Computed values

Compound & Space group & Theory & 45 component of the elastic stiffness tensor in Voigt notation [GPa] & 46 component of the elastic stiffness tensor in Voigt notation [GPa] & 56 component of the elastic stiffness tensor in Voigt notation [GPa] \\
\hline
triclinic C22H24N2O8 & P-1, no. 2 & r2SCAN+rVV10 & 2.1 & 3.6 & 0.1 \\